Formula & Space group & Theory & Remark & Formation energy [eV per atom] \\
\hline
monoclinic In$_2$Ga$_5$P$_2$Sb$_5$ & Cm, #8 & PBE+D3 & doubtful: it includes the strain energy of another functional's geometry & -0.17 \\
tetragonal TiAu$_2$ & I4/mmm, #139 & DFT-PBE & doubtful: it includes the strain energy of another functional's geometry & -0.42 \\